Zr$_8$Co$_2$Ni (space group C2/m) was studied in r2SCAN, where its shear modulus equals 36.8 GPa, its modulus of elasticity equals 99.3 GPa, its Poisson ratio equals 0.35, its mass per unit volume equals 7.02 g cm⁻³, its bulk modulus of elasticity equals 109 GPa and its universal anisotropy equals 0.26. Nb$_2$FeNi$_9$ (space group P4/mmm) was studied in r2SCAN, where its Fe atomic magnetic moment μ(Fe) equals 3.28 Bohr magnetons. Within r²SCAN+rVV10 shifted to the HSE06 gap, SrEu2I6 (space group P-31m) is found to have a static index of refraction (electronic only) of 1.83, an ε$_∞$ of 3.36, a real part of the complex refractive index at 589 nm of 1.88, a long-wavelength birefringence of 0.023, a Δn at 589 nm of 0.030 and a V$_d$ of 24. Within r²SCAN+U+rVV10, RbMgMnCl$_6$ (space group C2) is found to have a formation energy per atom of -1.78 eV per atom. Within r²SCAN+U shifted to the HSE06 gap, Li$_4$CoGeO$_6$ (space group C2) is found to have a static index of refraction (electronic only) of 2.15, an ε$_∞$ of 4.63, a real part of the complex refractive index at 589 nm of 2.28, a long-wavelength birefringence of 0.207, a Δn at 589 nm of 0.272 and a V$_d$ of 11. Within r2SCAN, LaAu$_4$Ge$_2$ (space group P4$_2$/mnm) is found to have an average Bader charge of La of 1.63 e, an average Bader charge of Au of -0.44 e and an average Bader charge of Ge of 0.07 e. LaSc$_2$Ni$_9$ (space group R-3m) was studied in r2SCAN, where its avg. Bader vol. (La) equals 18.8 Å^3, its avg. Bader vol. (Sc) equals 10.7 Å^3 and its avg. Bader vol. (Ni) equals 13.7 Å^3. Within r2SCAN, Sc$_2$Mn$_4$Fe$_3$C$_3$ (space group C2/c) is found to have a formation energy per atom of -0.19 eV per atom. Cs$_4$ICl$_3$ (space group Cmmm) was studied in r²SCAN+rVV10, where its effective hole mass along the crystallographic c axis equals 1.3 m_e and its effective mass of holes in the a direction equals 14 m_e. C$_7$H$_8$ClN$_3$O$_4$ (space group Cc) was studied in r²SCAN+rVV10 shifted to the HSE06 gap, where its static index of refraction (electronic only) equals 1.82, its ε$_∞$ equals 3.31, its real part of the complex refractive index at 589 nm equals 1.93, its long-wavelength birefringence equals 0.317, its Δn at 589 nm equals 0.414 and its V$_d$ equals 7.4. Au$_3$Sn$_3$Sb (space group P2$_1$/m) was studied in r2SCAN, where its density of states at the Fermi level equals 0.37 per eV per atom. RbIn$_2$Sn$_2$Cl$_7$ (space group Imm2) was studied in HSE06, where its computed electronic band gap equals 2.36 eV. Within r²SCAN+rVV10, CsDyMgTe3 (space group Cmcm) (remark: 4f levels left out) is found to have an energy above the convex hull of 0.0 meV atom⁻¹, a mass per unit volume of 5.26 g cm⁻³ and a ΔE$_f$ with SOC of -1.451 eV per atom. La$_2$RhAuGa (space group P2$_1$/m) was studied in r2SCAN, where its absorption cross section per unit volume of a small sphere in water from 400 to 700 nm equals 17 μm²/μm³ and its absorption cross section per unit volume of a small sphere in water from 700 to 1350 nm equals 6.1 μm²/μm³. Sr$_2$Bi$_3$ (space group Pnna) was studied in r²SCAN+rVV10, where its average Bader charge of Sr equals 1.38 e and its average Bader charge of Bi equals -0.92 e. Within r2SCAN, Y$_2$Ag$_2$Ge$_3$ (space group Cmcm) is found to have a mean atomic volume of 20.3 A^3/atom. Within r2SCAN, LaZrSn (space group I4/mmm) is found to have an avg. Bader vol. (La) of 27.3 Å^3, an avg. Bader vol. (Zr) of 22.1 Å^3 and an avg. Bader vol. (Sn) of 38.7 Å^3. Sr$_3$AsCl$_3$ (space group Pm-3m) was studied in r²SCAN+rVV10, where its mean atomic volume equals 31.7 A^3/atom. SrLa$_2$In$_3$ (space group P4/mmm) was studied in r2SCAN, where its (ρλ)_max (worst transport axis) equals 41.2 ×10⁻¹⁶ Ω m². Within r2SCAN, La$_2$RuZn$_2$ (space group C2/m) is found to have a real part ε$_1$ of the complex permittivity for 633 nm light of -2.6 and an Im(ε) at 633 nm of 23. C6H11AlCl2O (space group P-1) was studied in HSE06, where its computed band gap in the presence of spin-orbit coupling equals 7.34 eV. C21H15NS2 (space group P-1) was studied in r²SCAN with spin–orbit coupling, where its spin-orbit-induced spin splitting in the valence band equals 0.00 meV, its spin-splitting parameter α of the valence band equals 0.00 eV Å, its spin-splitting energy ΔE (CB) equals 0.00 meV and its spin-splitting strength α in the conduction band equals 0.00 eV Å. Within r2SCAN, Ba$_6$Ag$_5$Sn (space group Immm) is found to have an avg. Bader vol. (Ba) of 30.3 Å^3, an avg. Bader vol. (Ag) of 38.1 Å^3 and an avg. Bader vol. (Sn) of 46.7 Å^3. La$_3$MgFe$_8$ (space group R3m) was studied in r2SCAN, where its formation energy per atom equals 0.20 eV per atom.